Computed values

When In4Ga2As3PSb2 in P1, #1 is calculated with PET-OMAD-S (machine-learned potential), the volume is 27.7 Å³ per atom. When ScRhZn4 in F-43m, #216 is calculated with RPA@r2SCAN, the formation energy is -0.50 eV per atom. When CAl4Cl6O in R3m, #160 is calculated with HSE06+D3(BJ), the calculated smallest direct gap is 3.349 eV. When PbGaAlSe4 in P4/nbm, #125 (on the lattice of PbGaAlS4) is calculated with MACE-MPA-0 (machine-learned potential) (remark: without LO-TO splitting), the highest zone-center phonon frequency is 388 cm⁻¹.